Q: What does B2GP-PLYP-D3(BJ)//ωB97X-D3(BJ) give for gaseous CoCp(CO)(PH3) (name: carbonyl(cyclopentadienyl)(phosphine)cobalt) (remark: not checked against measurements; the double hybrid and the other functionals disagree; an electronic state is unsure)?
A: The first vertical ionization energy is 7.64 eV.

Q: What does r2SCAN give for interstitial H next to interstitial O in InGaZnO4 in P2/m (Ga and Zn ordered in rows, charge +1, C1 symmetry, atom: the defect's H, with 1 O as neighbours)?
A: The highest single-atom vibrational wavenumber with all other atoms frozen is 3197 cm⁻¹, the single-atom vibrational frequency along the axis of intermediate stiffness with all other atoms frozen is 1032 cm⁻¹ and the lowest vibrational wavenumber from the single-atom partial Hessian (all other atoms frozen) is 927 cm⁻¹.

Q: What does r2SCAN+rVV10 give for the band of the Hf-F stretch of F bonded to three Hf (mixed with the skeletal bend at Hf bonded to five F and four O; skeletal bend at Hf bonded to four F and three O; 5 modes per cell) on fluorinated monoclinic HfO2(-111), with 18.3 F per nm² (1.3 nm² cell) (remark: such values missed their lab check in r2SCAN+rVV10; less sure, as it couples to atoms that were held)?
A: The lowest harmonic frequency in the band is 361 cm⁻¹ and the harmonic vibrational frequency of the band's highest mode is 384 cm⁻¹.

Task: estimate the rev-vdW-DF2 result for layer of O adatoms on the (110) surface of W (1.14 nm² cell) (remark: the surface itself rearranges; lies above a mixture of thinner and denser layers in rev-vdW-DF2).
Answer: mean energy of formation per adsorbate from O2(g) at 17.6 per nm² -3.47 eV

Task: estimate the PBEsol result for the band of the wag of SiH2 bonded to two Si (one mode per cell) at the reacting site before the step H* + H* → H2(g) (with both atoms from the first of two neighbouring top atoms that aren't dimerised (SiH-H and GeH-H); each site atom also has an outer H) on H-passivated Si(001)-2×1 (2.4 nm² cell).
Answer: ν̃_harm 617 cm⁻¹

Q: What does r2SCAN on r2SCAN+rVV10 geometries give for a surface Ru atom (bonded to H, 6 Al and 4 Ru, and to Si of the adsorbate; 0.1 Å above the adsorbate-free surface's top heavy atom) beside reacted SiH2 (split into SiH (on Ru) and H (on Ru)) on clean (110) surface of RuAl (coverage 1.00 per nm²) (remark: other products may be lower)?
A: The net Bader charge of the ruthenium atom in the ground state is -1.81 e and the final-state partial charge on Ru from Bader analysis, including the charge of the core hole is -1.68 e.

Task: estimate the HSE06 on r2SCAN geometries result for a Zn atom (neighbours O at 1.90, 1.95 and 1.99 Å; nearest metal Zn at 2.67 Å; 1.75 Å from the defect) with the most spin in its sphere at an O vacancy (charge +1; the missing O was bonded to 4 Zn; nearest metals Zn at 1.7 Å, Zn at 1.7 Å, Zn at 2.2 Å, Zn at 3.2 Å and Zn at 3.3 Å) in amorphous gallium zinc oxide with an atomic Ga:Zn ratio of 1:2 (remark: a learned potential made the glass; the structure isn't a minimum in HSE06; this form is never the stable one in HSE06).
Answer: s-orbital spin population in the atom's PAW sphere 0.070 electrons, on-site p spin magnetisation within the PAW radius 0.073 electrons and l = 2 spin population in the atom's PAW augmentation sphere 0.005 electrons

Q: What does HSE06 on r2SCAN geometries give for an In atom (bonded to 5 O; to 6 O without the defect; 2.82 Å from the defect) at interstitial H (charge -1; as a hydroxyl; nearest metals In at 2.6 Å, In at 2.6 Å, Zn at 2.7 Å, In at 2.8 Å and In at 2.8 Å) in amorphous InGaZnO_x (In/Ga/Zn molar ratio 4/1/1) (remark: such values missed their lab check, which had only other elements; a learned potential made the glass; metals trap two of the electrons, and in HSE06 such forms are almost never as stable as charge +1)?
A: The quadrupole coupling constant C_Q of ¹¹⁵In is -322 MHz.

Q: What does ωB97X-D3(BJ) give for gaseous Cu(hfac)⁺ (doublet, cation of: (hexafluoroacetylacetonato)copper)?
A: The copper–oxygen distance (centre to ligand) is 1.820 Å and the θ_O-Cu-O is 101 °.

Q: What does r2SCAN give for a Ga atom (bonded to 4 O; 3.06 Å from the defect) at an O vacancy holding two H (charge +2; as one H on metal and a hydroxyl; the missing O was bonded to 2 In and 1 Ga; nearest metals Ga at 1.9 Å, In at 2.1 Å, In at 2.2 Å, Ga at 3.2 Å and Ga at 3.2 Å) in amorphous InGaZnO_x (In/Ga/Zn molar ratio 1/3/2) (remark: not checked against measurements; a learned potential made the glass; without the cell's charged background, about 0.2 eV higher per unit of positive charge; with the core hole its sign may differ)?
A: The initial-state chemical shift of the Ga 1s binding energy from its mean in the defect-free film is 0.26 eV and the defect-induced initial-state shift in the Ga 1s binding energy of the same atom is 0.28 eV.

Q: What does r2SCAN on r2SCAN+rVV10 geometries give for a Sb atom (in C6H19N3Sb; bonded to 3 N, and to O of the surface) of reacted Sb(NMe2)3 (turned into C6H19N3Sb (with H from the slab, on O)) on α-cristobalite SiO2(101) surface with 4.9 single silanol groups per nm² (coverage 0.61 per nm²) (remark: other products may be lower)?
A: The net Bader charge of the antimony atom in the ground state is 1.72 e.

Q: What does ωB97M-V//PBE0-D3(BJ) give for the gas-phase reaction ZnCl(NHiPr) → ZnHCl + HN=CMe2 (remark: not checked against measurements)?
A: The enthalpy of activation at 298 K (one step) is 161.8 kJ/mol, the GTS − G_reactants at 298 K and 1 bar, single step is 165 kJ/mol, the GTS − G_reactants at 500 K and 1 bar, single step is 166 kJ/mol and the GTS − G_reactants at 700 K and 1 bar, single step is 167 kJ/mol.

Q: What does optB88-vdW//rev-vdW-DF2 give for the dissociation of Mo(NH)Cl4* into MoCl4* and NH* on Mo/N-terminated β-Mo2N(001) (remark: this method puts whole depositions too far uphill)?
A: The reaction energy E_rxn, non-interacting separate adsorbates is -0.65 eV.

Task: estimate the HSE06 (relaxed in HSE06) result for F_i in a-Ga-Zn-O (Ga:Zn = 1:5) (Fermi level at the conduction band minimum, against ½F2) (remark: a learned potential made the glass; not checked against measurements).
Answer: standard deviation of the defect formation energy across sites (q = -1) 0.25 eV

Task: estimate the CCSD(T)//ωB97X-D3(BJ) result for the gas-phase ion-pair formation e⁻ + CoHF2 → CoF2⁺ + H⁻ + e⁻ (remark: not checked against measurements; spin-contaminated).
Answer: thermodynamic energy threshold E_thr at 0 K 11.75 eV

Task: estimate the RPBE//PBE0-D3(BJ) result for the gas-phase reaction CHCOH → CHCO + H.
Answer: molar reaction enthalpy at 298 K 249.0 kJ/mol

Task: estimate the RPBE result for Co on Au's site next to a vacancy of Au in Au in Fm-3m (in the lowest form on its migration path) (remark: a rival form or path lies close; the same calculation in PBEsol missed its lab check).
Answer: defect relaxation volume -12.7 Å3

Task: estimate the r2SCAN + Boltzmann transport with a constant mean free path result for delta-Al3Ni2 (r2SCAN structure) (remark: not checked against measurements).
Answer: transverse orbital magnetoresistance ratio averaged over three axes for field times mean free path of 100 T nm 0.69 %, transverse orbital magnetoresistance ratio averaged over three axes for field times mean free path of 1000 T nm 20 %, longitudinal orbital magnetoresistance Δρ/ρ at Bℓ = 100 T nm, averaged over three axes 0.29 % and longitudinal orbital magnetoresistance Δρ/ρ at Bℓ = 1000 T nm, averaged over three axes 6.1 %

Q: What does optB86b-vdW give for a 0°-aligned MoSe2 bilayer undergoing interlayer slip from AbA-BcB to AbA-CaC stacking (at -2% biaxial strain, sites lettered from the bottom, anions in capitals) (remark: not checked against measurements; sensitive to the choice of valence shells)?
A: The binding energy between the layers is 25.03 meV Å⁻², the sliding activation barrier Ea is 15.16 meV per unit cell, the area-normalised energy barrier to interlayer sliding is 1.683 meV Å⁻² and the peak interlayer shear stress τ_max is 458 MPa.

Q: What does RPBE//r2SCAN+rVV10 give for the reaction Al* + 3 F* → Al vacancy + AlF3(g) at a top Al atom (originally bonded to 4 F and 2 O) on AlOF (amorphous) (in a rebuilt form of the surface, 1.39 nm² cell) (remark: not checked against measurements; one site of one small amorphous model)?
A: The ΔE_des of the etch product is 3.04 eV.

Q: What does PBE0-D3(BJ)//ωB97X-D3(BJ) give for the gas-phase ion-pair formation e⁻ + Ru(acac)(cod) → Ru(acac)⁻ + cod⁺ + e⁻ (acac: acetylacetonato, cod: 1,5-cyclooctadiene) (remark: not checked against measurements)?
A: The thermodynamic energy threshold E_thr at 0 K is 11.59 eV.

Q: What does optB88-vdW//rev-vdW-DF2 give for the reaction SiCl2F2* → SiClF2* + Cl* on Si-terminated CoSi2(111) (remark: not checked against measurements)?
A: The reaction energy E_rxn, non-interacting separate adsorbates is -0.66 eV.

Task: estimate the LDA result for a stack of two oppositely oriented HfSe2 monolayers in the AbC CbA arrangement (at -4% biaxial strain, sites lettered from the bottom, anions in capitals) (remark: not checked against measurements; rough, as the gap is nearly or fully closed).
Answer: total energy relative to the AbC AcB stacking 56.12 meV per unit cell and van der Waals gap (distance between facing atomic planes) 3.425 Å

Q: What does ωB97M-V//r2SCAN+rVV10 give for the reaction N-H* + HfCp(OMe)3 → N-Hf(C5H5)(OMe)2* + MeOH (HfCp(OMe)3 = (cyclopentadienyl)trimethoxohafnium) at a full inhibitor layer of acetic acid (bound by AcOH + NH2* → C2H3O2* + NH3; 4.3 per nm²), less one molecule per cell, on amorphous Si3N4 with 4.3×10¹⁴ cm⁻² NH2 and 4.3×10¹⁴ cm⁻² NH (1.16 nm² cell) (remark: not checked against measurements; its edge-sharing tetrahedra may be unusually reactive; one patch of a glass that a learned potential made; the slab has a lower form)?
A: The energy of the transition state with respect to the separated reactants is -0.22 eV, the activation energy from the adsorbed state is 0.91 eV, the ΔETS = ETS(with inhibitor) − ETS(without inhibitor), best site on each surface is 0.39 eV, the ΔE, separated reactants → adsorbed products is -0.40 eV and the ΔE_rxn (separated reactants → separated products) is -0.29 eV.